Calculated properties

vdW-DF3-opt2 gives tetragonal ordered CsBa0.5Sr0.5TeF (P4mm, no. 99) (remark: doubtful: the cell and its end members may not have kept one structure) an excess enthalpy over a mechanical mixture of P4/nmm CsBaTeF and P4/nmm CsSrTeF of 5.056 meV/atom.